{"compound": "(SiO2)0.91(SrO)0.09 glass", "method": "r2SCAN+rVV10", "remark": "a learned potential made the glass", "mean Born charge (O) [e]": -1.63, "mean Born charge (Si) [e]": 3.19, "mean Born charge (Sr) [e]": 2.38}